Relaxed structures from a DFT study of Al(CH3O) adsorbed on Al-terminated D023-ZrAl3(110)

They can include metastable forms and reference structures, such as a clean host or a free molecule. Learned potentials proposed many of the starting structures, and made any amorphous part.

A slab (Al67CH3OZr18), relaxed in rev-vdW-DF2 with the first 48 atoms held:
90
Lattice="12.1265 0 0 -0.2084 12.1247 0 0 0 27.5" pbc="T T F"
Al 6.063 0 6
Al 0.993 1.01 6
Al 8.05 2.021 6
Al 2.979 3.031 6
Al 10.036 4.042 6
Al 4.966 5.052 6
Al -0.104 6.062 6
Al 6.952 7.073 6
Al 1.882 8.083 6
Al 8.938 9.094 6
Al 3.869 10.104 6
Al 10.925 11.114 6
Al 3.529 0.505 7.417
Zr 10.662 1.439 7.417
Zr 5.437 2.602 7.417
Al 0.444 3.537 7.417
Al 7.502 4.546 7.417
Zr 2.508 5.481 7.417
Zr 9.41 6.644 7.417
Al 4.416 7.579 7.417
Al 11.474 8.588 7.417
Zr 6.481 9.523 7.417
Zr 1.256 10.685 7.417
Al 8.389 11.62 7.417
Al 6.063 0 8.834
Al 0.993 1.01 8.834
Al 8.05 2.021 8.834
Al 2.979 3.031 8.834
Al 10.036 4.042 8.834
Al 4.966 5.052 8.834
Al -0.104 6.062 8.834
Al 6.952 7.073 8.834
Al 1.882 8.083 8.834
Al 8.938 9.094 8.834
Al 3.869 10.104 8.834
Al 10.925 11.114 8.834
Zr 3.451 0.581 10.25
Al 10.584 1.516 10.25
Al 5.515 2.525 10.25
Zr 0.522 3.46 10.25
Zr 7.423 4.623 10.25
Al 2.43 5.558 10.25
Al 9.488 6.567 10.25
Zr 4.495 7.502 10.25
Zr 11.396 8.665 10.25
Al 6.403 9.599 10.25
Al 1.334 10.608 10.25
Zr 8.467 11.543 10.25
Al 6.067 -0.001 11.616
Al 8.052 2.011 11.567
Al 10.032 4.04 11.589
Al -0.103 6.064 11.589
Al 1.88 8.085 11.584
Al 3.866 10.108 11.568
Al 0.996 1.019 11.703
Al 4.97 5.068 11.713
Al 6.938 7.061 11.72
Al 8.95 9.11 11.726
Al 10.912 11.097 11.726
Al 2.959 3.004 11.764
Zr 5.482 2.59 13.023
Zr 10.651 1.446 13.057
Zr 2.51 5.475 13.074
Zr 9.423 6.641 13.052
Zr 6.46 9.532 13.062
Zr 1.264 10.68 13.055
Al 3.491 0.558 13.298
Al 0.462 3.483 13.332
Al 7.442 4.632 13.372
Al 4.476 7.515 13.386
Al 11.408 8.654 13.413
Al 8.437 11.572 13.426
Al 8.057 2.053 14.2
Al 10.03 4.049 14.244
Al 12.016 6.066 14.249
Al 1.874 8.071 14.235
Al 3.852 10.049 14.202
Al 5.879 12.026 14.393
Al 1.009 1.013 14.53
Al 4.944 5.068 14.545
Al 6.94 7.068 14.544
Al 8.944 9.106 14.549
Al 10.913 11.105 14.553
Al 2.77 3.164 14.775
Al 4.862 1.964 15.628
O 5.634 0.414 16.232
H 4.091 11.19 17.133
C 5.077 11.648 17.313
H 5.838 10.859 17.379
H 5.259 0.094 18.252

A slab (Al67CH3OZr18), relaxed in rev-vdW-DF2 with the first 48 atoms held:
90
Lattice="12.1265 0 0 -0.2084 12.1247 0 0 0 27.5" pbc="T T F"
Al 6.063 0 6
Al 0.993 1.01 6
Al 8.05 2.021 6
Al 2.979 3.031 6
Al 10.036 4.042 6
Al 4.966 5.052 6
Al -0.104 6.062 6
Al 6.952 7.073 6
Al 1.882 8.083 6
Al 8.938 9.094 6
Al 3.869 10.104 6
Al 10.925 11.114 6
Al 3.529 0.505 7.417
Zr 10.662 1.439 7.417
Zr 5.437 2.602 7.417
Al 0.444 3.537 7.417
Al 7.502 4.546 7.417
Zr 2.508 5.481 7.417
Zr 9.41 6.644 7.417
Al 4.416 7.579 7.417
Al 11.474 8.588 7.417
Zr 6.481 9.523 7.417
Zr 1.256 10.685 7.417
Al 8.389 11.62 7.417
Al 6.063 0 8.834
Al 0.993 1.01 8.834
Al 8.05 2.021 8.834
Al 2.979 3.031 8.834
Al 10.036 4.042 8.834
Al 4.966 5.052 8.834
Al -0.104 6.062 8.834
Al 6.952 7.073 8.834
Al 1.882 8.083 8.834
Al 8.938 9.094 8.834
Al 3.869 10.104 8.834
Al 10.925 11.114 8.834
Zr 3.451 0.581 10.25
Al 10.584 1.516 10.25
Al 5.515 2.525 10.25
Zr 0.522 3.46 10.25
Zr 7.423 4.623 10.25
Al 2.43 5.558 10.25
Al 9.488 6.567 10.25
Zr 4.495 7.502 10.25
Zr 11.396 8.665 10.25
Al 6.403 9.599 10.25
Al 1.334 10.608 10.25
Zr 8.467 11.543 10.25
Al 6.067 -0.001 11.616
Al 8.053 2.011 11.567
Al 10.031 4.04 11.589
Al -0.103 6.064 11.589
Al 1.88 8.085 11.584
Al 3.867 10.107 11.568
Al 0.996 1.019 11.703
Al 4.97 5.068 11.713
Al 6.938 7.061 11.72
Al 8.95 9.11 11.726
Al 10.912 11.097 11.726
Al 2.959 3.004 11.764
Zr 5.482 2.59 13.023
Zr 10.652 1.446 13.057
Zr 2.51 5.475 13.074
Zr 9.423 6.641 13.052
Zr 6.461 9.533 13.061
Zr 1.265 10.68 13.055
Al 3.491 0.558 13.298
Al 0.461 3.484 13.331
Al 7.442 4.632 13.372
Al 4.476 7.516 13.387
Al 11.409 8.654 13.413
Al 8.437 11.572 13.426
Al 8.057 2.054 14.199
Al 10.03 4.049 14.244
Al 12.016 6.066 14.249
Al 1.874 8.071 14.235
Al 3.853 10.05 14.202
Al 5.881 12.027 14.393
Al 1.01 1.014 14.529
Al 4.944 5.068 14.545
Al 6.94 7.069 14.544
Al 8.945 9.106 14.549
Al 10.913 11.105 14.553
Al 2.769 3.166 14.775
Al 4.86 1.962 15.627
O 5.636 0.416 16.232
H 4.148 11.125 17.107
C 5.092 11.654 17.32
H 5.9 10.92 17.439
H 5.191 0.118 18.241

A slab (Al67CH3OZr18), relaxed in rev-vdW-DF2 with the first 48 atoms held:
90
Lattice="12.1265 0 0 -0.2084 12.1247 0 0 0 27.5" pbc="T T F"
Al 6.063 0 6
Al 0.993 1.01 6
Al 8.05 2.021 6
Al 2.979 3.031 6
Al 10.036 4.042 6
Al 4.966 5.052 6
Al -0.104 6.062 6
Al 6.952 7.073 6
Al 1.882 8.083 6
Al 8.938 9.094 6
Al 3.869 10.104 6
Al 10.925 11.114 6
Al 3.529 0.505 7.417
Zr 10.662 1.439 7.417
Zr 5.437 2.602 7.417
Al 0.444 3.537 7.417
Al 7.502 4.546 7.417
Zr 2.508 5.481 7.417
Zr 9.41 6.644 7.417
Al 4.416 7.579 7.417
Al 11.474 8.588 7.417
Zr 6.481 9.523 7.417
Zr 1.256 10.685 7.417
Al 8.389 11.62 7.417
Al 6.063 0 8.834
Al 0.993 1.01 8.834
Al 8.05 2.021 8.834
Al 2.979 3.031 8.834
Al 10.036 4.042 8.834
Al 4.966 5.052 8.834
Al -0.104 6.062 8.834
Al 6.952 7.073 8.834
Al 1.882 8.083 8.834
Al 8.938 9.094 8.834
Al 3.869 10.104 8.834
Al 10.925 11.114 8.834
Zr 3.451 0.581 10.25
Al 10.584 1.516 10.25
Al 5.515 2.525 10.25
Zr 0.522 3.46 10.25
Zr 7.423 4.623 10.25
Al 2.43 5.558 10.25
Al 9.488 6.567 10.25
Zr 4.495 7.502 10.25
Zr 11.396 8.665 10.25
Al 6.403 9.599 10.25
Al 1.334 10.608 10.25
Zr 8.467 11.543 10.25
Al 6.048 0.002 11.591
Al 8.047 1.988 11.624
Al 10.058 4.044 11.576
Al 12.019 6.071 11.585
Al 1.881 8.085 11.587
Al 3.869 10.103 11.589
Al 1.007 1.025 11.725
Al 2.98 3.017 11.72
Al 4.982 5.065 11.722
Al 6.945 7.055 11.73
Al 8.956 9.096 11.736
Al 10.905 11.102 11.73
Al 7.605 4.445 12.944
Zr 1.268 10.672 13.049
Zr 10.647 1.459 13.065
Zr 5.459 2.61 13.084
Zr 2.504 5.488 13.054
Zr 9.412 6.616 13.105
Zr 6.479 9.523 13.075
Al 3.473 0.567 13.408
Al 0.534 3.464 13.386
Al 4.492 7.504 13.412
Al 11.406 8.648 13.428
Al 8.448 11.571 13.442
Al 6.066 0.001 14.237
Al 10.14 4.021 14.237
Al -0.075 6.063 14.236
Al 1.89 8.092 14.239
Al 3.866 10.102 14.243
Al 8.094 2.005 14.436
Al 0.999 1.011 14.539
Al 10.923 11.112 14.546
Al 2.945 3.014 14.552
Al 4.84 5.044 14.622
Al 6.964 7.107 14.632
Al 8.947 9.132 14.566
Al 7.263 4.556 15.435
O 7.807 2.93 16.153
H 6.213 1.946 17.102
C 7.24 2.285 17.316
H 7.866 1.42 17.577
H 7.228 2.992 18.157

A slab (Al67CH3OZr18), relaxed in rev-vdW-DF2 with the first 48 atoms held:
90
Lattice="12.1265 0 0 -0.2084 12.1247 0 0 0 27.5" pbc="T T F"
Al 6.063 0 6
Al 0.993 1.01 6
Al 8.05 2.021 6
Al 2.979 3.031 6
Al 10.036 4.042 6
Al 4.966 5.052 6
Al -0.104 6.062 6
Al 6.952 7.073 6
Al 1.882 8.083 6
Al 8.938 9.094 6
Al 3.869 10.104 6
Al 10.925 11.114 6
Al 3.529 0.505 7.417
Zr 10.662 1.439 7.417
Zr 5.437 2.602 7.417
Al 0.444 3.537 7.417
Al 7.502 4.546 7.417
Zr 2.508 5.481 7.417
Zr 9.41 6.644 7.417
Al 4.416 7.579 7.417
Al 11.474 8.588 7.417
Zr 6.481 9.523 7.417
Zr 1.256 10.685 7.417
Al 8.389 11.62 7.417
Al 6.063 0 8.834
Al 0.993 1.01 8.834
Al 8.05 2.021 8.834
Al 2.979 3.031 8.834
Al 10.036 4.042 8.834
Al 4.966 5.052 8.834
Al -0.104 6.062 8.834
Al 6.952 7.073 8.834
Al 1.882 8.083 8.834
Al 8.938 9.094 8.834
Al 3.869 10.104 8.834
Al 10.925 11.114 8.834
Zr 3.451 0.581 10.25
Al 10.584 1.516 10.25
Al 5.515 2.525 10.25
Zr 0.522 3.46 10.25
Zr 7.423 4.623 10.25
Al 2.43 5.558 10.25
Al 9.488 6.567 10.25
Zr 4.495 7.502 10.25
Zr 11.396 8.665 10.25
Al 6.403 9.599 10.25
Al 1.334 10.608 10.25
Zr 8.467 11.543 10.25
Al 6.064 0 11.589
Al 8.046 2.022 11.586
Al 10.029 4.045 11.584
Al 12.021 6.041 11.566
Al 1.914 8.086 11.62
Al 3.865 10.117 11.592
Al 1.007 1.007 11.72
Al 2.963 3.017 11.726
Al 4.978 5.072 11.73
Al 6.95 7.056 11.735
Al 8.957 9.1 11.727
Al 10.909 11.095 11.73
Al 11.578 8.465 12.949
Zr 10.653 1.452 13.048
Zr 5.449 2.589 13.048
Zr 2.486 5.501 13.067
Zr 9.435 6.64 13.101
Zr 6.487 9.525 13.075
Zr 1.24 10.657 13.1
Al 3.462 0.559 13.411
Al 0.519 3.448 13.374
Al 7.437 4.614 13.426
Al 4.472 7.524 13.441
Al 8.461 11.552 13.403
Al 6.065 0.003 14.244
Al 8.039 2.018 14.239
Al 10.031 4.013 14.236
Al -0.09 5.943 14.22
Al 3.873 10.104 14.239
Al 1.91 8.05 14.43
Al 1.011 1.059 14.55
Al 2.98 3.031 14.539
Al 4.967 5.055 14.548
Al 6.92 7.065 14.568
Al 8.931 9.085 14.628
Al 10.915 11.299 14.639
Al 11.515 8.936 15.434
O 0.983 8.33 16.144
H 1.077 6.5 17.165
C 1.237 7.576 17.348
H 2.28 7.74 17.652
H 0.564 7.92 18.145

A slab (Al67CH3OZr18), relaxed in rev-vdW-DF2 with the first 48 atoms held:
90
Lattice="12.1265 0 0 -0.2084 12.1247 0 0 0 27.5" pbc="T T F"
Al 6.063 0 6
Al 0.993 1.01 6
Al 8.05 2.021 6
Al 2.979 3.031 6
Al 10.036 4.042 6
Al 4.966 5.052 6
Al -0.104 6.062 6
Al 6.952 7.073 6
Al 1.882 8.083 6
Al 8.938 9.094 6
Al 3.869 10.104 6
Al 10.925 11.114 6
Al 3.529 0.505 7.417
Zr 10.662 1.439 7.417
Zr 5.437 2.602 7.417
Al 0.444 3.537 7.417
Al 7.502 4.546 7.417
Zr 2.508 5.481 7.417
Zr 9.41 6.644 7.417
Al 4.416 7.579 7.417
Al 11.474 8.588 7.417
Zr 6.481 9.523 7.417
Zr 1.256 10.685 7.417
Al 8.389 11.62 7.417
Al 6.063 0 8.834
Al 0.993 1.01 8.834
Al 8.05 2.021 8.834
Al 2.979 3.031 8.834
Al 10.036 4.042 8.834
Al 4.966 5.052 8.834
Al -0.104 6.062 8.834
Al 6.952 7.073 8.834
Al 1.882 8.083 8.834
Al 8.938 9.094 8.834
Al 3.869 10.104 8.834
Al 10.925 11.114 8.834
Zr 3.451 0.581 10.25
Al 10.584 1.516 10.25
Al 5.515 2.525 10.25
Zr 0.522 3.46 10.25
Zr 7.423 4.623 10.25
Al 2.43 5.558 10.25
Al 9.488 6.567 10.25
Zr 4.495 7.502 10.25
Zr 11.396 8.665 10.25
Al 6.403 9.599 10.25
Al 1.334 10.608 10.25
Zr 8.467 11.543 10.25
Al 6.068 0.003 11.588
Al 8.053 2.032 11.588
Al 10.025 4.038 11.588
Al 12.02 6.058 11.588
Al 1.884 8.082 11.588
Al 3.87 10.102 11.588
Al 1.012 1.024 11.736
Al 2.968 3.018 11.717
Al 4.977 5.066 11.722
Al 6.938 7.061 11.722
Al 8.952 9.105 11.717
Al 10.912 11.095 11.736
Zr 10.642 1.459 13.06
Zr 5.44 2.595 13.059
Zr 2.501 5.489 13.056
Zr 9.417 6.641 13.059
Zr 6.472 9.53 13.056
Zr 1.26 10.681 13.066
Al 0.519 3.486 13.344
Al 8.442 11.545 13.344
Al 3.491 0.554 13.37
Al 7.44 4.607 13.418
Al 4.48 7.516 13.41
Al 11.424 8.625 13.37
Al 7.982 2.015 14.234
Al 10.041 4.11 14.235
Al -0.094 6.07 14.247
Al 1.887 8.082 14.246
Al 3.869 10.099 14.246
Al 5.848 12.115 14.247
Al 1.06 0.978 14.581
Al 2.96 3.007 14.556
Al 4.969 5.063 14.551
Al 6.941 7.069 14.551
Al 8.963 9.114 14.556
Al 10.959 11.049 14.581
Al 10.52 1.584 15.719
O 10.405 1.691 17.404
H 9.018 3.169 17.933
C 9.683 2.411 18.383
H 9.069 1.718 18.978
H 10.385 2.923 19.06
